r2SCAN+rVV10 predicts that the reaction C2H5O* + H* → EtOH at a full inhibitor layer of ethanol (bound by EtOH + OH* → C2H5O* + H2O; 3.4 per nm²) on amorphous SiO2 with 4.1 OH/nm² (1.45 nm² cell) (remark: one patch of a glass that a learned potential made; the slab has a lower form) has a H-O distance at the transition state (a bond that the reaction forms) of 1.05 Å, a O-Si distance at the transition state (a bond that the reaction forms) of 2.05 Å, a O-H distance at the transition state (a bond that the reaction breaks) of 1.46 Å, a O-Si distance at the transition state (a bond that the reaction breaks) of 1.78 Å, a lower bound on the transition state's imaginary frequency of 336 cm-1 and a zero-point correction to the activation barrier of -0.06 eV.